Simulation summary

compound, system, functional, remark, Bader charge of the reacting Cu atom at the transition state [e], Bader charge of the reacting C atom at the transition state [e], Bader charge of the reacting H atom at the transition state [e]
bare Cu(111) surface, "reaction HfCp(NMe2)3 → C11H22HfN3* + H* (by C-H scission; HfCp(NMe2)3 = (cyclopentadienyl)tris(dimethylamido)hafnium) at a full inhibitor layer of ethanol (bound by EtOH → C2H5O* + ½ H2; 4.7 per nm²), 1.48 nm² cell", r²SCAN+rVV10, "the inhibitors move aside, over an unknown barrier", 0.08, 0.52, -0.27